At the HSE06 level, a Si vacancy near the interface of SiO2 on the polar faces of 4H-SiC (model 3) (5.8 Å into the 4H-SiC from interface 1, the Si face, (0001), of 4H-SiC against SiO2, at a site bonded to 4 C) (remark: one site in one model) shows a net spin magnetic moment in charge state -1 of 3 Bohr magnetons, a minimum C–C distance across the vacancy (q = -1) of 3.18 Å and a Hirshfeld spin on the main spin-bearing atom, C, q = -1 of 0.49 Bohr magnetons.